* Ti₃W₄ in Fmmm, No. 69, +1.6% uniaxial strain along [001]: DFT-PBE lattice parameter along the a axis 3.149 angstrom, unit-cell edge length b 4.534 angstrom, unit cell dimension c 32.32 angstrom, volumetric mass density 12.65 g/cm3, avg. NN distance rNN 2.750 angstrom, d_min(Ti–first shell) 2.760 angstrom
* stannite-type Cu₂CoSnSe₄, +2.4% biaxial strain in the (110) plane: DFT-PBEsol lattice parameter along the a axis 5.634 angstrom, unit cell dimension c 11.30 angstrom, volumetric mass density 5.754 g/cm3, avg. NN distance rNN 2.391 angstrom, d_min(Sn–first shell) 2.632 angstrom, maximum first-shell Sn–neighbour separation r_max 2.663 angstrom; vs expt.: unstrained Cu2CoSnSe4 (tetragonal, I-42m): a = 5.667 Å, density = 5.66 g/cm³ (calculated from X-ray cell)
* Bi₂Br₃I₃, two-dimensional (2D) nanosheet, +1.2% uniaxial strain in its plane, at right angles to a shortest lattice vector: DFT-PBE lattice parameter along the a axis 7.558 angstrom, unit-cell edge length b 13.34 angstrom, avg. NN distance rNN 2.973 angstrom, height difference Δz between the highest and lowest atoms 3.759 angstrom, d_min(Br–first shell) 2.895 angstrom, maximum first-shell Br–neighbour separation r_max 2.945 angstrom
* wurtzite InAs in P6₃mc, No. 186, +1.2% biaxial strain in the (11-20) plane: DFT (LDA) lattice parameter along the a axis 4.287 angstrom, unit cell dimension c 7.085 angstrom, volumetric mass density 5.648 g/cm3, avg. NN distance rNN 2.620 angstrom, d_min(In–first shell) 2.620 angstrom, maximum first-shell In–neighbour separation r_max 2.639 angstrom; vs expt.: unstrained InAs (F-43m): density = 5.672 g/cm³ (single crystal, 293 K); unstrained InAs (wurtzite, P63mc): a = 4.274 Å